Simulation summary

formula & space group & system & functional & calculated band gap [eV] \\
\hline
In3CuCo & #156 & (11-20) in-plane biaxial strain of +2% & HSE06 & 0.0 \\
ordered Ga0.5Al1.5NSb & #115 & - & SCAN+rVV10 & 0.0 \\